Calculated properties

bare (0001)-oriented cobalt surface, surface Co atom (bonded to 9 Co, and to Si of the adsorbate; 0.1 Å below the adsorbate-free surface's top heavy atom; one of 3 alike) beside reacted SiBr4 (split into BrSi (on Co) and 3 × Br (on Co)), coverage = 1.19/nm2 / RPBE ΔSCF on r2SCAN+rVV10 geometries (remark: its lab check passed, but had no case like this; its calibration, in a metal, may not carry over; other products may be lower; about the mean of a spin-split line) / Co 2p3/2 core-level binding energy (CLBE, Fermi-level reference, aligned to one measured peak): 778.27 eV